Calculations on SnSiTe$_3$ (No. 14) with DFT (r2SCAN) yield a volume of 37.2 Å³/atom.